DFT results

CoMoNbTi(010) surface in Imm2, d_slab = 4.3 Å by HSE06 -> theoretical E_g 0.00 eV
CuPdHf in P4/nmm, point defect Co_{Pd}, substituted fraction x = 1/8 by PBEsol -> electronic density of states near the Fermi level (within about 0.4 eV) 0.381 states/eV per atom
Sn2InTe3(11-20) surface in P-3m1, d_slab = 4.4 Å by MS1 -> electron work function 4.12 eV
monoclinic TaLaO4, point defect Cd_{La}, substituted fraction x = 1/4 by HSE06 -> theoretical maximum bandgap in the neighbourhood of the Fermi energy 3.035 eV, theoretical occupied-unoccupied gap 2.087 eV, net spin magnetization integrated over the cell 1 μ_B, maximum local spin moment 0.589 μ_B
CoIr4Ru4, (100) slab, slab thickness of about 8 Å, indexed in the ordered cell, Ir atoms nearest the surface replaced with Rh by r²SCAN (remark: doubtful) -> electron work function 4.23 eV
NbMo2TiC4(010) surface in C2/m, d_slab = 4.6 Å by r2SCAN+SOC -> electron work function 4.10 eV
GaIn5Sb6 in Cm, point defect As_{Sb} (site 4 of 6), substituted fraction x = 1/18 by PET-OMAD-S+D3(BJ) (machine-learned potential) -> ΔE_sub -0.26 eV
GeCr2VSe6 in R3, neutral H interstitial, 40-atom cell by PBEsol (remark: doubtful: the result may have an error that comes from the set-up or the analysis) -> maximum local spin moment 2.804 μ_B